DFT results

Q: What does optB88-vdW//rev-vdW-DF2 give for the reaction MoO2(acac)2* → MoO2(CH3C(O)CC(CH3)O)(acac)* + H* on Mo(110) precovered with 1.1 acac per nm² (1.75 nm² cell, acac: acetylacetonate) (remark: the same calculation in rev-vdW-DF2 missed its lab check on clean surfaces' barriers; the barrier may be far too high, as the path may not begin at the reactant's lowest pose; the search may have missed a lower arrangement of the layer)?
A: The energy of the transition state relative to the gas-phase reactant is -5.32 eV.